First-principles data

crystal; case; functional; remark; ⁶⁷Zn quadrupolar coupling constant C_Q [MHz]
amorphous In-Zn oxide (In:Zn = 1:3); "Zn atom (bonded to 4 O; 3.08 Å from the defect) at an O vacancy holding one H (charge -1; as H on metal; the missing O was bonded to 1 In and 3 Zn; nearest metals Zn at 1.9 Å, Zn at 2.1 Å, Zn at 2.1 Å, In at 2.2 Å and Zn at 3.1 Å)"; HSE06 on r2SCAN geometries; "such values missed their lab check; a learned potential made the glass; it may ionize in a larger cell; metals trap two of the electrons, and in HSE06 such forms are almost never as stable as charge +1"; 26.6
amorphous In-Zn oxide (In:Zn = 1:5); "Zn atom (bonded to 4 O; 3.65 Å from the defect) at interstitial H (charge +1; as a hydroxyl; nearest metals Zn at 2.3 Å, Zn at 2.4 Å, In at 2.5 Å, In at 2.7 Å and Zn at 2.9 Å)"; LAK on r2SCAN geometries; "such values missed their lab check; a learned potential made the glass"; 13.3
amorphous indium gallium zinc oxide with an atomic ratio of In:Ga:Zn = 1:2:1; "Zn atom (bonded to 4 O; 1.86 Å from the defect) at an O vacancy (charge 0; the missing O was bonded to 1 In and 2 Zn; nearest metals Zn at 1.6 Å, In at 1.6 Å, Zn at 1.9 Å, Ga at 3.4 Å and Ga at 3.6 Å)"; HSE06 on r2SCAN geometries; "such values missed their lab check; a learned potential made the glass"; -22.7
amorphous In-Zn oxide (In:Zn = 2:1); Zn atom (bonded to 5 O at 1.86 to 2.39 Å), defect-free, quenched sample 7; r2SCAN with semicore states; "such values missed their lab check; a learned potential made the glass"; -31.5
a-InZnO (In:Zn = 1:2); Zn atom (bonded to 5 O at 2.01 to 2.22 Å), non-defective cell, melt-quench realization 5; r2SCAN with semicore states; "such values missed their lab check; a learned potential made the glass"; 25.4
a-GaZnO (Ga:Zn = 1:1); "Zn atom (bonded to 4 O; to 3 O without the defect; 2.82 Å from the defect) at interstitial H (charge -1; as a hydroxyl; nearest metals Zn at 2.2 Å, Zn at 2.3 Å, Zn at 2.4 Å, Zn at 2.5 Å and Zn at 2.8 Å)"; HSE06 on r2SCAN geometries; "such values missed their lab check; a learned potential made the glass; metals trap two of the electrons; includes a lasting rearrangement of the glass"; -18.6
amorphous indium gallium zinc oxide with an atomic ratio of In:Ga:Zn = 2:1:2; Zn atom (bonded to 4 O at 1.91 to 2.06 Å), non-defective cell, melt-quench realization 7; LAK on r2SCAN geometries; "such values missed their lab check; a learned potential made the glass"; 17.1
InGaZnO₄ (amorphous); "Zn atom (bonded to 3 O; to 4 O without the defect; 1.70 Å from the defect) at an O vacancy with one H 3.5 Å away (charge -1; as H on metal; the missing O was bonded to 3 In and 1 Zn; the metals nearest to the vacant site are Zn at 1.5 Å, Zn at 1.7 Å, Zn at 1.8 Å, Zn at 2.4 Å and Zn at 3.2 Å)"; LAK on r2SCAN geometries; "such values missed their lab check; a learned potential made the glass; metals trap two of the electrons, and in HSE06 such forms are almost never as stable as charge +1; includes a lasting rearrangement of the glass"; 16.6